Calculated properties

compound  space group  method  remark  mixing enthalpy with respect to P213 IrSbTe and P213 IrSbS [meV per atom]
Ir₄Sb₄TeS₃  R3, no. 146  HSEsol  doubtful: it includes the strain energy of another functional's geometry  58.09